Computed values

Calculations on the reaction Hf(NMe2)* + 3 F* → Hf vacancy + HfF3(NMe2)(g) at a top Hf atom (originally bonded to 6 F) on non-crystalline HfOF₂ (periodic surface cell, 1.39 nm² in area) with rev-vdW-DF2//r²SCAN+rVV10 (remark: not checked against measurements; one site of one small amorphous model) yield an energy required for desorption of the etch product of 2.45 eV.

Calculations on a C atom (bonded to H and 2 C, and to Ru of the surface; one of 4 alike) of intact adsorbed NiCp2 on bare Ru(0001) surface (surface concentration Γ = 0.99 nm⁻²) with RPBE ΔSCF on r²SCAN+rVV10 geometries (remark: not checked against measurements; partly dissociated, with a bond stretched by over 18%) yield a C 1s BE shift from C with 4 bonded H neighbors in CH₄ vapor (WF of the adsorbate-free surface added) of -2.07 eV.

Calculations on gaseous GaC9H23N2, the monomer of Ga2(tBu)4(CH5N2)2 (CH5N2 has SMILES C[N-]N) (from the crystal with space group P21/c, 2 formula units per primitive cell, hypothetical packing copied from the Al analogue, an ordered model of a disordered crystal) with rev-vdW-DF2 yield a permanent dipole moment of 1.49 D and a lowest harmonic frequency of 21 1/cm.

With B3LYP-D4/C-PCM, we obtain for the second intermediate in the aqueous cleavage of the Si-O bond of Si(OH)2-O in the ring Si(OH)2O(SiH2O)3 (a cluster model of SiO2) by H3PO4 with H3O⁺ (3 further explicit waters, etchant at 1 mol/L, its parts already together, associative path; at this point: adduct) a Si–O(leaving group) distance of 1.714 Å.